SevenNet-l3i5 (machine-learned potential) predicts that monoclinic TiSTe [C2/m] (remark: doubtful: it includes the strain energy of another functional's geometry) has a formation energy from the elements of -1.00 eV/atom.
r2SCAN+D3(BJ)-ATM predicts that monoclinic K₄AuHCl₂ [P2/m] has a formation energy from the elements of -1.25 eV/atom.
optB88-vdW gives RbCdSbBr3Cl3 [P1] (remark: doubtful: it includes the strain energy of another functional's geometry) a formation energy from the elements of -1.32 eV/atom.
HSE06 predicts that AlB4P5 [R3m] has a formation energy from the elements of -0.35 eV/atom.
PET-MAD-S 1.6 (machine-learned potential) gives rhombohedral SrZrN₂ [R3̄m] a formation energy from the elements of -1.60 eV/atom.
OFR2 predicts that orthorhombic Mg₃WAs₃ [Cmcm] has a formation energy from the elements of -0.08 eV/atom.
r2SCAN predicts that tetragonal In₃AsSb₂ [I4̄m2] has a formation energy from the elements of -0.27 eV/atom.
r2SCAN predicts that Ba3SrHf2S8 [C2] has a formation energy from the elements of -2.15 eV/atom.